First-principles data

DFT (r2SCAN) predicts that Ni_Si at a Lomer edge dislocation in silicon in Fd3̄m (Burgers vector 1/2⟨110⟩, line along ⟨110⟩, glide plane (001), core structure: 5/7 ring, one defect per 15.4 Å of line) (remark: not checked against measurements; the crystal between the cell's cores is strongly sheared) has a transition level above the bulk valence band (0/-1, at the core) of 0.45 eV, a transition level above the bulk valence band (+1/0, in the bulk) of 0.09 eV and a transition level above the bulk valence band (0/-1, in the bulk) of 0.42 eV.